Simulation summary

Crystal & Symmetry & Theory & Remark & Heat of formation [eV atom⁻¹] \\
\hline
monoclinic Hf₂TaTe₆ & No. 12 & rVV10 & - & -0.6 \\
monoclinic Au₃Ag₄In₂ & No. 12 & DFT-r2SCAN & - & -0.1 \\
Hf2ZrIrN & Cmcm & DFT-r2SCAN & - & -1.3 \\
orthorhombic Y₃Sn₇ & No. 65 & MS0 & doubtful: it includes the strain energy of another functional's geometry & -0.6 \\
tetragonal Ti₅Ni₃ & No. 123 & r2SCAN+rVV10 & - & -0.3 \\
trigonal LaScNi₂Ga₂ & No. 164 & PET-OMat-S (machine-learned potential) & - & -0.6 \\
Hg5SeTe4 & I-4 & DFT-PBEsol & - & -0.1 \\
tetragonal Sr₂SbBr & No. 141 & DFT (LDA) & doubtful: it includes the strain energy of another functional's geometry & -1.6 \\